Simulation summary

Within r²SCAN, HfWTi2O8 in Cm is found to have a lattice constant a of 12.22 Å, a b-axis length of 3.934 Å, a c-axis length of 6.652 Å, a density of 6.340 g cm⁻³, an average nearest-neighbor distance ⟨d<sub>NN</sub>⟩ of 1.901 Å and a lattice angle β of the conventional cell of 106.3 deg. GeSi2 in P3m1 was studied in PBEsol0, where its computed E<sub>gap</sub> equals 1.7 eV. Within PBEsol, AuAgBr<sub>2</sub> in R3m is found to have a volume per atom of 29 Å³ per atom. 2H-CuScO<sub>2</sub> (in the unit cell of CuInO<sub>2</sub>) was studied in HSE06, where its computed E<sub>gap</sub> equals 3.8 eV. Measurements on unstrained CuScO2 (phase not stated) find a band gap of 3.5 eV. Sc<sub>5</sub>InN<sub>6</sub> in C2/m (biaxial ε<sub>∥</sub> = +1%, (100) plane) was studied in WC, where its computed smallest valence-to-conduction band gap at the same k-point equals 1.272 eV. Within MACE-MPA-0 (machine-learned potential), SrMnCoAs<sub>2</sub> in I-4m2 is found to have a c<sub>44</sub> of 34.91 GPa. Within PBEsol, Ni<sub>3</sub>PdIn<sub>2</sub> in I4mm is found to have a volume per atom of 15 Å³ per atom. Within PBE, CsAgF2 in P4/mmm is found to have a G<sub>VRH</sub> of 10.62 GPa, a Hill Young's modulus E<sub>H</sub> of 28.53 GPa, a c<sub>11</sub> of 42.39 GPa, a c<sub>12</sub> of 28.17 GPa and a c<sub>13</sub> of 18.15 GPa. Within rev-vdW-DF2, CaSnCl<sub>4</sub> in P4/nmm is found to have a CBM effective mass of 0.63 m_e. OsTeSe in Pmn2<sub>1</sub> (in the unit cell of FeTeSe) was studied in PBEsol, where its Debye characteristic temperature from elastic data equals 354.4 K. hexagonal Y<sub>2</sub>O<sub>3</sub> in P-3m1 (biaxial ε<sub>∥</sub> = +3%, (11-20) plane) was studied in MACE-MPA-0 (machine-learned potential), where its elastic strain energy equals 14.11 meV/atom and its mean in-plane stress σ<sub>∥</sub> (positive = tensile) equals 5.361 GPa. Within MACE-MPA-0 (machine-learned potential), Ca<sub>3</sub>LaTaAl<sub>3</sub>O<sub>12</sub> in Amm2 is found to have a formation energy of -3.1 eV per atom.